Calculated properties

Calculations on the removal of one surface atom as ZnF2(g) on fluorinated wurtzite ZnO(0001) surface with 5.6 bridging F atoms per nm², following uptake of 7.4 HF molecules per nm² (A = 1.08 nm² per surface cell) with RPBE//r2SCAN+rVV10 (remark: not checked against measurements; a rebuilt layer, which a real surface needn't reach; an upper bound; the polar slab has an unscreened field) yield a minimum removal energy over the sites sampled, any ligands coming from the surface of 1.47 eV.
Calculations on surface decomposition of CH₂CCHCHCHCHCHCH* to CHCHCHCHCHCHCCH* + H* on the Al termination of θ-CuAl₂(001) with rev-vdW-DF2 (remark: not checked against measurements) yield a reaction energy E_rxn, non-interacting separate adsorbates of 0.42 eV.
With HSE06, we obtain for F adatom defect on a suspended 1T-HfS₂ monolayer (remark: depends on the cell's size; not checked against measurements) a neutral defect formation energy referenced to F₂ gas of -1.15 eV.
With r2SCAN ΔSCF on r2SCAN+rVV10 geometries, we obtain for a surface Al atom (bonded to 3 N and H; 0.1 Å below the adsorbate-free surface's top heavy atom) beside reacted SiHMe3 (split into C2H7Si (on Al and N) and CH3 (on Al)) on clean AlN(10-10) (surface coverage 1.08 nm⁻²) (remark: its lab check passed, but had no case like this; other products may be lower) an Al 2p3/2 chemical shift referenced to the substrate's own Al 2p3/2 line of 0.39 eV, a ΔBE_initial(Al 2p3/2) vs. substrate peak of 0.29 eV and a final-state contribution to the Al 2p3/2 core-level shift relative to the substrate peak of 0.10 eV.
Calculations on [Ge(HPO₄)(OH)₃]⁻ in aqueous solution (tetrahedral, singlet, ligand bound by 1 phosphoryl O, protonated at phosphoryl O; ligand, in any protonation state: phosphate) with B3LYP-D4/C-PCM with no outer waters yield an internuclear distance between the most positively charged H and the O bonded to it of 0.972 Å, an E_ZPE of 178.8 kJ mol⁻¹ and a coordination number of Ge of 4.
With ωB97M-V//ωB97X-D3(BJ), we obtain for gaseous Y(EtCp)3 (name: tris(ethylcyclopentadienyl)yttrium) (remark: not checked against measurements) a first vertical ionization energy of 7.05 eV and an adiabatic ionization energy of 6.84 eV.
Calculations on the reaction CF₃CF₂CHF₂(g) + e⁻ → CHF₂CFCF₃⁺(g) + F(g) + 2e⁻ (parent molecule: 1,1,1,2,2,3,3-heptafluoropropane) with r2SCAN-D4//ωB97X-D3(BJ) yield a reaction threshold energy from thermochemistry at 0 K of 14.59 eV.
With rev-vdW-DF2//r2SCAN+rVV10, we obtain for the reaction iPrOH → OiPr* + H* (by O-H scission; iPrOH = isopropanol) on clean (110) surface of tungsten (slab cell with a surface area of 1.13 nm²) (remark: not checked against measurements) a ΔEr for forming the adsorbed products from the non-interacting reactants, with the surface annealed of -2.54 eV.
With DD-PBE0 on HSE06 geometries, we obtain for F on the O site in monoclinic ZrO₂ (P2₁/c) (charge 0, spin 1/2, on the O site with 3 Zr at a mean 2.09 Å, about C1 symmetry, nucleus: O with 4 Zr at 2.14 to 2.29 Å, 2.14 Å from the atom with the most spin) an isotropic part of the ¹⁷O hyperfine tensor of 0.41 MHz, a ¹⁷O anisotropic HFCC A_aniso (A∥ = A_iso + 2A_aniso) of -6.36 MHz, an e²qQ/h for ¹⁷O of 0.39 MHz and a net unpaired spin inside the atomic Voronoi polyhedron of 0.074 electrons.
Calculations on an interstitial Fe atom in bixbyite In₂O₃ (Ia-3) (charge state +3, 5 unpaired electrons) with PBEsol (partly with r2SCAN force constants) + T-matrix (remark: not checked against measurements; the defect's scattering is probably a little low; a weak resonance can come from the cell's size; leaves out scattering by the defect's spin or reorientation; rough, as an atom is too loosely held to be harmonic) yield a phonon-scattering resonance frequency f_res of 0.96 THz.
With ωB97X-D3(BJ), we obtain for the formation of Zr(SiH₂F)F₃ from ZrF₄ and SiH₂ via gas-phase insertion a ΔS_rxn at 298 K and 1 bar of -127.3 J/(mol K) and a zero-point energy correction to the reaction enthalpy of 15.5 kJ mol⁻¹.
With PBE0-D3(BJ)/SMD//B3LYP-D4, we obtain for the reaction in which H₂O₂ in water oxidizes the silicon–germanium bond of the SiGe model cluster Si(GeH₃)(OH)₂-GeH₃ (1 M etchant, +3 explicit H2O, multi-step oxidation) (remark: this method missed its lab check) a free energy of the pre-reaction complex with respect to the isolated reactants at 25 °C of 16.1 kJ mol⁻¹, a free energy of TS1 (Si–O formation with H transfer) relative to the isolated reactants at 25 °C of 66.8 kJ mol⁻¹, a Gibbs free energy change for forming the intermediate adduct from the separated reactants at 25 °C of 63.4 kJ mol⁻¹, a Gibbs energy of the second transition state relative to the separated reactants (Ge-O forms, Si-Ge breaks, O-O breaks and 2 H transfers, 25 °C) of 82.2 kJ/mol and a free energy of the product complex with respect to the isolated reactants at 25 °C of -438.6 kJ mol⁻¹.
Calculations on gaseous Ru(CO)3(NMe3)⁺ (cation of: tricarbonyl(trimethylamine)ruthenium) with ωB97M-V//ωB97X-D3(BJ) yield a lowest-energy spin multiplicity of 2.
With RPBE, we obtain for a single C adatom on Ir(111) (remark: the same calculation in r2SCAN+rVV10 missed its lab check on barriers) an activation energy for adatom hopping along the easiest direction of 0.714 eV.
With HSE06, we obtain for Te on Se's site in free-standing monolayer 2H-WSe2 (remark: such sites, shapes and spins missed their lab check) a net spin magnetic moment (q = 0) of 0.0 Bohr magnetons, a nearest-neighbor Te–W distance in charge state 0 of 2.70 Å and a Bader (QTAIM) charge of the Te atom, q = 0 of -0.25 e.
Calculations on diffusion of interstitial F in B1 MgO (path: the lowest for long-range travel, charge -1) with r²SCAN (remark: not checked against measurements) yield a lowest principal component of the activation elastic dipole tensor, transition state minus the orientation average of the ground state (positive if the crystal expands) of -13.7 eV, a second-largest eigenvalue of the migration dipole tensor P_sad − ⟨Pgs⟩, ground state averaged over its orientations, positive sign for dilation of 5.2 eV and a ΔP_max, largest principal elastic dipole of the transition state after subtracting the orientation-averaged ground-state dipole (positive for dilatation of the crystal) of 15.4 eV.
Calculations on the gas-phase dissociative electron attachment e⁻ + Zr(tBu)Cl3 → ZrCl3 + tBu⁻ with r2SCAN-D4//ωB97X-D3(BJ) (remark: not checked against measurements) yield a reaction threshold energy from thermochemistry at 0 K of 2.66 eV.
With RPBE-D3//r2SCAN+rVV10, we obtain for Cl2 adsorbed on Si(100)-(2×1), with one OH and one H on each dimer, and every OH on the same side of the row (coverage 0.85 per nm², intact) (remark: not checked against measurements; at best metastable, as a reacted form is lower in r2SCAN+rVV10) an adsorbate binding energy Eb (more negative = stronger binding) of -0.33 eV.
Calculations on Bi on the Al site in α-Al₂O₃ with r2SCAN with HSE06 band edges yield a q_max (stable charge states) of 2 e and a lowest stable defect charge state of -2 e.
With scalar-relativistic LDA, we obtain for a two-atom system of uncharged Cs and La in free space (zero of energy at infinitely separated atoms, lowest electronic state obtained) (remark: not checked against measurements) an interatomic potential energy U(r) at r = 0.8 Å of 792.2 eV, an interatomic potential energy U(r) at r = 0.9 Å of 509.1 eV, an interatomic potential energy U(r) at r = 1 Å of 338.7 eV, an interatomic potential energy U(r) at r = 1.1 Å of 234.4 eV, an interatomic potential energy U(r) at r = 1.2 Å of 166.1 eV and an interatomic potential energy U(r) at r = 1.3 Å of 119.3 eV.
With r2SCAN+rVV10, we obtain for the reaction Ge-O + HF → Ge-F + H-O of one molecule with one Ge-O bond in GeO₂ glass (minimum over the sampled bonds of this type) (remark: barely checked against measurements; a learned potential made the glass; probably about 0.2 eV too low, to judge by coupled cluster on molecules; the attacked bond doesn't fully break) a ΔE‡ (relative to the separated gas molecule and glass) of -0.28 eV.
With r2SCAN+rVV10//rev-vdW-DF2, we obtain for AlH(CH₃)₂* → AlH(CH₃)* + CH₃* on Al-terminated Al₃Ta(110) (remark: this method puts whole depositions too far uphill) a reaction energy E_rxn, non-interacting separate adsorbates of 0.41 eV.
With transition-state theory on rev-vdW-DF2//r2SCAN+rVV10, we obtain for the reaction Ru(chd)(CO)2* + H2 → Ru(chd)(CO)(H2)* + CO on methylated amorphous SiO2 (a model of SiOCH), with 2.8 Si-CH3 and 1.4 OH per nm², carrying the product of Ru(chd)(CO)3 → Ru(chd)(CO)2* + CO (surface cell area 1.45 nm², p = 10 Pa) (remark: not checked against measurements; an approximate top, which may be no true saddle; an unconfirmed saddle; one patch of a glass that a learned potential made; the slab may have a lower form; with estimated vibrations) a common logarithm of the forward reaction rate coefficient (per second, from the adsorbed state) at 250 °C of -4.5.
Calculations on gaseous CoCp2 (10 Pa in 100 Pa of N2) with unimolecular rate theory on PBE0-D3(BJ) (remark: the same calculation in ωB97M-V missed its lab check on main-group rates; a ground state's spin is unsure) yield a lg(k_upper / s⁻¹) at 100 °C, one-step unimolecular decomposition, sum over channels of -28.3, a lg(k_upper / s⁻¹) at 200 °C, one-step unimolecular decomposition, sum over channels of -18.1, a lg(k_upper / s⁻¹) at 300 °C, one-step unimolecular decomposition, sum over channels of -11.4, a lg(k_upper / s⁻¹) at 400 °C, one-step unimolecular decomposition, sum over channels of -6.7 and a temperature at which the upper bound on the total single-step unimolecular decomposition rate constant reaches 0.01 s⁻¹ of 545 °C.